Calculated properties

r2SCAN shifted to the HSE06 gap+SOC gives Bi2SnF8 (C2/m) an onset of direct absorption at 1 per μm of 5.02 eV, a calculated onset above band gap of 0.36 eV, an onset of direct absorption at 10 per μm of 5.15 eV, a direct absorption at 589 nm of 0.00 per μm and an efficiency of an ideal solar cell 0.5 μm thick by direct absorption of 0.0 %.
r2SCAN shifted to the HSE06 gap predicts that CaCuF4 (Pnc2) has an onset of direct absorption at 1 per μm of 4.38 eV, a calculated onset above band gap of 0.40 eV, an onset of direct absorption at 10 per μm of 4.44 eV, a direct absorption at 589 nm of 0.00 per μm and an efficiency of an ideal solar cell 0.5 μm thick by direct absorption of 0.0 %.
r2SCAN+rVV10 shifted to the HSE06 gap gives C14H22N8O12 (P-1) an onset of direct absorption at 1 per μm of 4.47 eV, a calculated onset above band gap of 0.10 eV, an onset of direct absorption at 10 per μm of 5.55 eV, a direct absorption at 589 nm of 0.00 per μm and an efficiency of an ideal solar cell 0.5 μm thick by direct absorption of 0.0 %.
r2SCAN+rVV10 shifted to the HSE06 gap predicts that KInCl3 (P-3) has an onset of direct absorption at 1 per μm of 4.05 eV, a calculated onset above band gap of 0.10 eV, an onset of direct absorption at 10 per μm of 4.35 eV, a direct absorption at 589 nm of 0.00 per μm and an efficiency of an ideal solar cell 0.5 μm thick by direct absorption of 0.0 %.
r2SCAN shifted to the HSE06 gap gives Tb3GaO6 (Cmc2_1) (remark: 4f levels left out) an onset of direct absorption at 1 per μm of 5.57 eV, a calculated onset above band gap of 0.24 eV, an onset of direct absorption at 10 per μm of 6.22 eV, a direct absorption at 589 nm of 0.00 per μm and an efficiency of an ideal solar cell 0.5 μm thick by direct absorption of 0.0 %.
r2SCAN+rVV10 shifted to the HSE06 gap gives C14H14CdCl2N2O4 (P-1) an onset of direct absorption at 1 per μm of 4.08 eV, a calculated onset above band gap of 0.21 eV, an onset of direct absorption at 10 per μm of 4.20 eV, a direct absorption at 589 nm of 0.00 per μm and an efficiency of an ideal solar cell 0.5 μm thick by direct absorption of 0.0 %.
r2SCAN+rVV10 shifted to the HSE06 gap gives C11H9ClN4OS2 (P-1) an onset of direct absorption at 1 per μm of 3.68 eV, a calculated onset above band gap of 0.02 eV, an onset of direct absorption at 10 per μm of 3.68 eV, a direct absorption at 589 nm of 0.00 per μm and an efficiency of an ideal solar cell 0.5 μm thick by direct absorption of 0.6 %.
r2SCAN shifted to the HSE06 gap gives RbLaO2 (P63/mmc) an onset of direct absorption at 1 per μm of 5.09 eV, a calculated onset above band gap of 0.12 eV, an onset of direct absorption at 10 per μm of 5.53 eV, a direct absorption at 589 nm of 0.00 per μm and an efficiency of an ideal solar cell 0.5 μm thick by direct absorption of 0.0 %.
r2SCAN+U shifted to the HSE06 gap gives K2Fe(SO4)F3 (Pbcn) an onset of direct absorption at 1 per μm of 4.09 eV, a calculated onset above band gap of 0.01 eV, an onset of direct absorption at 10 per μm of 4.28 eV, a direct absorption at 589 nm of 0.00 per μm and an efficiency of an ideal solar cell 0.5 μm thick by direct absorption of 0.0 %.
r2SCAN shifted to the HSE06 gap gives SrNb2O6 (P-31m) an onset of direct absorption at 1 per μm of 5.32 eV, a calculated onset above band gap of 0.03 eV, an onset of direct absorption at 10 per μm of 5.43 eV, a direct absorption at 589 nm of 0.00 per μm and an efficiency of an ideal solar cell 0.5 μm thick by direct absorption of 0.0 %.
r2SCAN+U shifted to the HSE06 gap gives TmVO3 (Pnma) (remark: 4f levels left out) an onset of direct absorption at 1 per μm of 3.03 eV, a calculated onset above band gap of 0.14 eV, an onset of direct absorption at 10 per μm of 3.27 eV, a direct absorption at 589 nm of 0.00 per μm and an efficiency of an ideal solar cell 0.5 μm thick by direct absorption of 3.5 %.
r2SCAN shifted to the HSE06 gap predicts that Gd2(CN2)3 (R-3c) has an onset of direct absorption at 1 per μm of 5.30 eV, a calculated onset above band gap of 0.06 eV, an onset of direct absorption at 10 per μm of 5.35 eV, a direct absorption at 589 nm of 0.00 per μm and an efficiency of an ideal solar cell 0.5 μm thick by direct absorption of 0.0 %.
r2SCAN shifted to the HSE06 gap gives La2MgPtO6 (R-3) an onset of direct absorption at 1 per μm of 4.32 eV, a calculated onset above band gap of 0.32 eV, an onset of direct absorption at 10 per μm of 4.57 eV, a direct absorption at 589 nm of 0.00 per μm and an efficiency of an ideal solar cell 0.5 μm thick by direct absorption of 0.0 %.
r2SCAN+rVV10 shifted to the HSE06 gap gives CsK2Br3 (P-3m1) an onset of direct absorption at 1 per μm of 5.58 eV, a calculated onset above band gap of 0.03 eV, an onset of direct absorption at 10 per μm of 6.39 eV, a direct absorption at 589 nm of 0.00 per μm and an efficiency of an ideal solar cell 0.5 μm thick by direct absorption of 0.0 %.
r2SCAN shifted to the HSE06 gap+SOC predicts that KBiCd2F8 (Pmmm) has an onset of direct absorption at 1 per μm of 5.57 eV, a calculated onset above band gap of 0.30 eV, an onset of direct absorption at 10 per μm of 5.74 eV, a direct absorption at 589 nm of 0.00 per μm and an efficiency of an ideal solar cell 0.5 μm thick by direct absorption of 0.0 %.
r2SCAN shifted to the HSE06 gap gives Ga2Ge2O7 (C2/m) an onset of direct absorption at 1 per μm of 4.79 eV, a calculated onset above band gap of 0.33 eV, an onset of direct absorption at 10 per μm of 5.83 eV, a direct absorption at 589 nm of 0.00 per μm and an efficiency of an ideal solar cell 0.5 μm thick by direct absorption of 0.0 %.
r2SCAN shifted to the HSE06 gap gives CaZrTeO6 (P-31c) an onset of direct absorption at 1 per μm of 5.32 eV, a calculated onset above band gap of 0.34 eV, an onset of direct absorption at 10 per μm of 5.83 eV, a direct absorption at 589 nm of 0.00 per μm and an efficiency of an ideal solar cell 0.5 μm thick by direct absorption of 0.0 %.
r2SCAN+rVV10 shifted to the HSE06 gap gives C22H24CdCl2N8O2S2 (P-1) an onset of direct absorption at 1 per μm of 4.20 eV, a calculated onset above band gap of 0.02 eV, an onset of direct absorption at 10 per μm of 4.23 eV, a direct absorption at 589 nm of 0.00 per μm and an efficiency of an ideal solar cell 0.5 μm thick by direct absorption of 0.0 %.
r2SCAN+U shifted to the HSE06 gap gives sarcopside-type Co3(PO4)2 an onset of direct absorption at 1 per μm of 4.74 eV, a calculated onset above band gap of 0.25 eV, an onset of direct absorption at 10 per μm of 5.85 eV, a direct absorption at 589 nm of 0.00 per μm and an efficiency of an ideal solar cell 0.5 μm thick by direct absorption of 0.0 %.
r2SCAN+U shifted to the HSE06 gap predicts that Na2CoTiF8 (Cmmm) has an onset of direct absorption at 1 per μm of 4.06 eV, a calculated onset above band gap of 0.73 eV, an onset of direct absorption at 10 per μm of 4.14 eV, a direct absorption at 589 nm of 0.00 per μm and an efficiency of an ideal solar cell 0.5 μm thick by direct absorption of 0.2 %.
r2SCAN+rVV10 shifted to the HSE06 gap gives C10H14N2O4Se (P2_1) an onset of direct absorption at 1 per μm of 4.09 eV, a calculated onset above band gap of 0.06 eV, an onset of direct absorption at 10 per μm of 4.56 eV, a direct absorption at 589 nm of 0.00 per μm and an efficiency of an ideal solar cell 0.5 μm thick by direct absorption of 0.0 %.
r2SCAN shifted to the HSE06 gap gives GeO2 (P6_322) an onset of direct absorption at 1 per μm of 6.09 eV, a calculated onset above band gap of 0.73 eV, an onset of direct absorption at 10 per μm of 6.47 eV, a direct absorption at 589 nm of 0.00 per μm and an efficiency of an ideal solar cell 0.5 μm thick by direct absorption of 0.0 %.
r2SCAN+rVV10 shifted to the HSE06 gap predicts that C16H16CuN2O10 (P-1) has an onset of direct absorption at 1 per μm of 3.08 eV, a calculated onset above band gap of 0.32 eV, an onset of direct absorption at 10 per μm of 3.69 eV, a direct absorption at 589 nm of 0.00 per μm and an efficiency of an ideal solar cell 0.5 μm thick by direct absorption of 2.8 %.
r2SCAN shifted to the HSE06 gap predicts that KCuPO4 (Pbca) has an onset of direct absorption at 1 per μm of 4.01 eV, a calculated onset above band gap of 0.02 eV, an onset of direct absorption at 10 per μm of 4.08 eV, a direct absorption at 589 nm of 0.00 per μm and an efficiency of an ideal solar cell 0.5 μm thick by direct absorption of 0.0 %.
r2SCAN+U shifted to the HSE06 gap predicts that RbK3Mn2F12 (P-4m2) has an onset of direct absorption at 1 per μm of 6.04 eV, a calculated onset above band gap of 0.26 eV, an onset of direct absorption at 10 per μm of 6.63 eV, a direct absorption at 589 nm of 0.00 per μm and an efficiency of an ideal solar cell 0.5 μm thick by direct absorption of 0.0 %.
r2SCAN shifted to the HSE06 gap predicts that Na4OI2 (I4/mmm) has an onset of direct absorption at 1 per μm of 3.73 eV, a calculated onset above band gap of 0.07 eV, an onset of direct absorption at 10 per μm of 5.14 eV, a direct absorption at 589 nm of 0.00 per μm and an efficiency of an ideal solar cell 0.5 μm thick by direct absorption of 0.5 %.
r2SCAN+rVV10 shifted to the HSE06 gap predicts that LiAlTeSe (Cc) has an onset of direct absorption at 1 per μm of 3.81 eV, a calculated onset above band gap of 0.51 eV, an onset of direct absorption at 10 per μm of 4.05 eV, a direct absorption at 589 nm of 0.00 per μm and an efficiency of an ideal solar cell 0.5 μm thick by direct absorption of 0.3 %.
r2SCAN shifted to the HSE06 gap predicts that AcMg2VN4 (Pmn2_1) has an onset of direct absorption at 1 per μm of 3.70 eV, a calculated onset above band gap of 0.30 eV, an onset of direct absorption at 10 per μm of 3.86 eV, a direct absorption at 589 nm of 0.00 per μm and an efficiency of an ideal solar cell 0.5 μm thick by direct absorption of 0.6 %.
r2SCAN+rVV10 shifted to the HSE06 gap gives ZnC2O4·4H2O (P3121) an onset of direct absorption at 1 per μm of 5.39 eV, a calculated onset above band gap of 0.18 eV, an onset of direct absorption at 10 per μm of 6.54 eV, a direct absorption at 589 nm of 0.00 per μm and an efficiency of an ideal solar cell 0.5 μm thick by direct absorption of 0.0 %.
r2SCAN shifted to the HSE06 gap predicts that K3V(O2)4 (I-42m) has an onset of direct absorption at 1 per μm of 3.29 eV, a calculated onset above band gap of 0.23 eV, an onset of direct absorption at 10 per μm of 3.57 eV, a direct absorption at 589 nm of 0.00 per μm and an efficiency of an ideal solar cell 0.5 μm thick by direct absorption of 1.9 %.
r2SCAN+rVV10 shifted to the HSE06 gap gives C30H22Cl2CuN2O12 (P-1) an onset of direct absorption at 1 per μm of 3.78 eV, a calculated onset above band gap of 0.26 eV, an onset of direct absorption at 10 per μm of 4.41 eV, a direct absorption at 589 nm of 0.00 per μm and an efficiency of an ideal solar cell 0.5 μm thick by direct absorption of 0.3 %.
r2SCAN+rVV10 shifted to the HSE06 gap predicts that Na2Pt(OH)6 (P-3) has an onset of direct absorption at 1 per μm of 4.91 eV, a calculated onset above band gap of 0.42 eV, an onset of direct absorption at 10 per μm of 5.13 eV, a direct absorption at 589 nm of 0.00 per μm and an efficiency of an ideal solar cell 0.5 μm thick by direct absorption of 0.0 %.